Computed values

Within r²SCAN+rVV10, 2-atom Ag cluster on a free-standing MoS₂ monolayer with 1/16 of the top-layer S atoms removed (lowest-energy 3D or upright configuration) is found to have a shortest intracluster Ag–Ag distance of 2.55 Å, a shortest bond length to surface S of 2.49 Å, a cluster net charge from Bader analysis of 0.15 e, a net Hirshfeld spin moment of the cluster of 0.0 Bohr magnetons and an energy to detach the cluster from the support with its shape held frozen (positive if bound) of 0.90 eV.

Within DFT (PBEsol), a 2-atom silver nucleus on clean TiN(111) (Ti-terminated) (lowest-energy structure lying parallel to the surface) (remark: the program warned about an electronic state; the slab's magnetism may be an artefact) is found to have a shortest intracluster Ag–Ag distance of 3.00 Å, a shortest bond length to surface Ti of 2.64 Å, a cluster net charge from Bader analysis of -1.20 e, a net Hirshfeld spin moment of the cluster of 0.2 Bohr magnetons and an energy to detach the cluster from the support with its shape held frozen (positive if bound) of 5.17 eV.

a 5-atom Ag cluster on Ru(0001), with a full layer of H in fcc hollows (lowest-energy 3D or upright configuration) was studied in r²SCAN+rVV10, where its shortest intracluster Ag–Ag distance equals 2.67 Å, its shortest bond length to surface H equals 2.04 Å, its cluster net charge from Bader analysis equals 0.69 e, its net Hirshfeld spin moment of the cluster equals 0.0 Bohr magnetons and its energy to detach the cluster from the support with its shape held frozen (positive if bound) equals 5.68 eV.